* CsCdSbTe2S (Cmc21): r2SCAN+rVV10 formation energy from the elements -0.68 eV atom⁻¹
* FePd(CN)$_{2}$ (R$\bar{3}$m, no. 166): r2SCAN meta-GGA formation energy from the elements 0.31 eV atom⁻¹
* K$_{2}$AgVS$_{4}$ (Fddd, no. 70): r2SCAN+rVV10 formation energy from the elements -1.06 eV atom⁻¹
* NbRhSi (Pnma, no. 62): r2SCAN meta-GGA formation energy from the elements -0.93 eV atom⁻¹
* Cs$_{2}$TlF$_{5}$ (P4/mmm, no. 123): r2SCAN meta-GGA formation energy from the elements -2.55 eV atom⁻¹
* scandium monogermanide (Pnma, no. 62): DFT (PBE) formation energy from the elements -0.82 eV atom⁻¹
* Li$_{2}$MnN$_{2}$H$_{2}$ (Ima2, no. 46): r2SCAN+rVV10 formation energy from the elements -0.55 eV atom⁻¹
* AuXeF$_{5}$ (Cm, no. 8): r2SCAN+D4 formation energy from the elements -0.92 eV atom⁻¹
* L12 TaCo$_{3}$ (Pm$\bar{3}$m, no. 221): DFT (PBE) formation energy from the elements -0.24 eV atom⁻¹
* Si$_{2}$H$_{3}$ClF$_{4}$ (R3m, no. 160): optB86b-vdW formation energy from the elements -1.75 eV atom⁻¹
* Cs$_{7}$Tl$_{2}$Bi$_{3}$Sb$_{6}$ (R3m, no. 160): r2SCAN+rVV10 formation energy from the elements -0.46 eV atom⁻¹
* Na$_{2}$Zn$_{2}$AsP (P4mm, no. 99): r2SCANh formation energy from the elements -0.55 eV atom⁻¹
* K$_{2}$AlNbO$_{5}$ (P$\bar{6}$m2, no. 187): r2SCAN meta-GGA formation energy from the elements -2.75 eV atom⁻¹
* Sr$_{2}$LaBiO$_{6}$ (P2$_{1}$, no. 4): DFT (PBE) formation energy from the elements -2.35 eV atom⁻¹
* Sr$_{2}$CoO$_{3}$F (P4/nmm, no. 129): r2SCAN meta-GGA formation energy from the elements -2.67 eV atom⁻¹
* layered perovskite KLaTiO$_{4}$: r2SCAN meta-GGA formation energy from the elements -3.22 eV atom⁻¹